1. (110)-oriented CuCl surface, top Cu atom (originally bonded to 3 Cl) carrying 1 NH3, cell area 1.60 nm²: r2SCAN+rVV10 (remark: the whole slab distorted, so it may not be the real surface) Bader net atomic charge (NAC) of Cu 0.64 e, total Bader charge on the ligands 0.13 e, outward movement of the Cu atom 0.46 Å, shortest surface bond of the Cu atom 2.23 Å, CN of Cu to the surface (remaining bonds, excluding ligands) 3
2. MgZnSe₂ (P4̄m2, no. 115), interstitial Cu, alloy with an ordered atomic arrangement: r2SCAN+rVV10 net atomic charge of Cu from Bader analysis, defect charge state +1 0.37 e
3. InAlP₂ (P4̄m2, no. 115), Cu dopant on an In site: DFT (r2SCAN) net atomic charge of Cu from Bader analysis, defect charge state 0 0.40 e, net atomic charge of Cu from Bader analysis, defect charge state -2 0.29 e